DFT results

α-quartz SiO2 in P3221, Os on Si's site, net spin 1 μB at charge +1 and 0 μB at charge 0 / DD-r2SCAN (remark: the spin is unsure) / configuration coordinate displacement ΔQ for the +1/0 transition 3.43 amu^½ Å / largest shift in atomic position between the relaxed +1 and 0 charge states 0.27 angstrom
wurtzite AlN, Zn dopant on an Al site, total magnetization (μB): 1 for q = 0, 0 for q = -1 / DD-r2SCAN / configuration coordinate displacement ΔQ for the 0/-1 transition 1.83 amu^½ Å / largest shift in atomic position between the relaxed 0 and -1 charge states 0.20 angstrom
c-Si, interstitial Rh atom, total magnetization (μB): 1 for q = 0, 0 for q = -1 / HISS / configuration coordinate displacement ΔQ for the 0/-1 transition 5.16 amu^½ Å / largest shift in atomic position between the relaxed 0 and -1 charge states 0.49 angstrom
zinc-blende InP in F-43m, No. 216, Ga dopant on a P site, total magnetization (μB): 1 for q = -1, 0 for q = -2 / DFT-HSE06 / configuration coordinate displacement ΔQ for the -1/-2 transition 3.02 amu^½ Å / largest shift in atomic position between the relaxed -1 and -2 charge states 0.12 angstrom